{"formula": "Co2 Ti2 Y1 (100) surface", "sg": "I4/mmm, No. 139", "case": "d_slab = 8.2 Å", "xc": "DFT-PBEsol", "calculated electronic band gap [eV]": 0.00}
{"formula": "NiAuSn4", "sg": "P21/c", "case": "(010) surface, 12.7 Å film", "xc": "DFT (LDA)", "work function [eV]": 4.46}